Computed values

1. GaAs, C<sub>i</sub>, net spin 1 μB at charge +1 and 2 μB at charge 0, in a metastable form at charge +1: DFT-HSE06 (remark: the spin is unsure) generalized coordinate change ΔQ, charge states +1/0 1.63 amu^½ Å, ΔR<sub>max</sub> between charge states +1 and 0 0.06 Å
2. β-Ga<sub>2</sub>O<sub>3</sub>, V<sub>Ga</sub>–F<sub>O</sub>, on the Ga site with 4 O neighbours at a mean 1.84 Å and the O site with 3 Ga neighbours at a mean 1.91 Å, net spin 1 μB at charge -1 and 0 μB at charge -2, in a metastable form at charge -1: DD-r²SCAN generalized coordinate change ΔQ, charge states -1/-2 2.55 amu^½ Å, ΔR<sub>max</sub> between charge states -1 and -2 0.15 Å
3. rutile SnO<sub>2</sub> [P4<sub>2</sub>/mnm], Y<sub>Sn</sub>, net spin 2 μB at charge +1 and 1 μB at charge 0: DFT-HSE06 generalized coordinate change ΔQ, charge states +1/0 3.49 amu^½ Å, ΔR<sub>max</sub> between charge states +1 and 0 0.20 Å
4. diamond cubic Si [Fd-3m], Au on Si's site next to Ga on Si's site, net spin 1 μB at charge +1 and 2 μB at charge 0: DFT-HSE06 (remark: the spin is unsure) generalized coordinate change ΔQ, charge states +1/0 1.71 amu^½ Å, ΔR<sub>max</sub> between charge states +1 and 0 0.09 Å
5. 4H-SiC [P6<sub>3</sub>mc], H<sub>i</sub>–Ge<sub>Si</sub>, on the quasi-cubic site of Si, net spin 0 μB at charge +1 and 1 μB at charge 0, in a metastable form at charge +1: DFT-r2SCAN (remark: one charge is never the lowest (negative U)) generalized coordinate change ΔQ, charge states +1/0 1.75 amu^½ Å, ΔR<sub>max</sub> between charge states +1 and 0 1.26 Å
6. InP, Re<sub>In</sub>, net spin 1 μB at charge +1 and 0 μB at charge 0: DFT-r2SCAN generalized coordinate change ΔQ, charge states +1/0 1.27 amu^½ Å, ΔR<sub>max</sub> between charge states +1 and 0 0.04 Å
7. V_O near the a-ZrO<sub>2</sub>/a-SiO<sub>2</sub> interface, 2.0 Å into the amorphous ZrO2 from interface 2, at a site bonded to 3 Zr: DFT-HSE06 (remark: one site in one model; the glass itself may hold the carrier; a lower structure may be missing; this method missed its lab check; includes rebonding) offset ΔQ of the potential energy minima in the configuration coordinate diagram, +2/0 10.3 amu^½ Å
8. wurtzite GaN [P63mc], Ca on Ga's site next to a vacancy of Ga, net spin 2 μB at charge +2 and 1 μB at charge +1: HISS (remark: the same atoms are lower as another defect) generalized coordinate change ΔQ, charge states +2/+1 2.19 amu^½ Å, ΔR<sub>max</sub> between charge states +2 and +1 0.19 Å
9. bixbyite In<sub>2</sub>O<sub>3</sub>, V<sub>O</sub>–V<sub>In</sub>, on the In site with 6 O neighbours at a mean 2.19 Å, net spin 1 μB at charge +2 and 0 μB at charge +1: DFT-HSE06 (remark: one charge is never the lowest (negative U)) generalized coordinate change ΔQ, charge states +2/+1 3.42 amu^½ Å, ΔR<sub>max</sub> between charge states +2 and +1 0.13 Å
10. InGaZnO<sub>4</sub> [P2/m], F<sub>i</sub>–Al<sub>Ga</sub>, with its cations ordered, net spin 2 μB at charge +1 and 1 μB at charge 0: DFT-HSE06 (remark: the same atoms are lower as another defect) generalized coordinate change ΔQ, charge states +1/0 3.71 amu^½ Å, ΔR<sub>max</sub> between charge states +1 and 0 0.26 Å
11. zinc-blende CdTe [F-43m], Ti on Cd's site, net spin 1 μB at charge +1 and 2 μB at charge 0: DD-r²SCAN generalized coordinate change ΔQ, charge states +1/0 3.08 amu^½ Å, ΔR<sub>max</sub> between charge states +1 and 0 0.10 Å
12. wurtzite AlN [P63mc], Hf on Al's site next to a vacancy of N, net spin 2 μB at charge 0 and 1 μB at charge -1: DFT-r2SCAN generalized coordinate change ΔQ, charge states 0/-1 1.25 amu^½ Å, ΔR<sub>max</sub> between charge states 0 and -1 0.10 Å